Simulation summary

Within r²SCAN, an O atom (bonded to 1 In, 1 Ga and 1 Zn; to 1 In, 2 Ga and 1 Zn without the defect; 2.06 Å from the defect) at an O vacancy (charge +2; the missing O was bonded to 1 In, 1 Ga and 1 Zn; nearest metals Zn at 1.8 Å, Ga at 2.0 Å, In at 2.6 Å, In at 3.3 Å and In at 3.4 Å) in In-Ga-Zn oxide (amorphous, 3:1:2 metal atomic ratio) (remark: such values missed their lab check; a learned potential made the glass; the structure isn't a minimum in HSE06) is found to have an oxygen-17 quadrupolar coupling C_Q of 6.39 MHz and a quadrupole asymmetry parameter η of 0.54.

the gas-phase conversion of SiH2Cl2 to SiHCl2SCH3 via protonolysis by CH3SH with release of H2 was studied in ωB97M-V//ωB97X-D3(BJ), where its reaction enthalpy ΔH_r (298 K) equals -52.9 kJ mol⁻¹, its ΔG of reaction at 100 °C and 1 bar equals -36.6 kJ mol⁻¹, its ΔG of reaction at 200 °C and 1 bar equals -32.2 kJ mol⁻¹, its ΔG of reaction at 300 °C and 1 bar equals -28.2 kJ mol⁻¹ and its ΔG of reaction at 400 °C and 1 bar equals -24.4 kJ mol⁻¹.